Calculated properties

Crystal, Symmetry, Functional, Total magnetic moment per atom [μB per atom]
Bi14O16(SO2)(SO4)4, C2, r2SCAN+rVV10, 0.00
Th3CoSi2, Pnma, r²SCAN, 0.17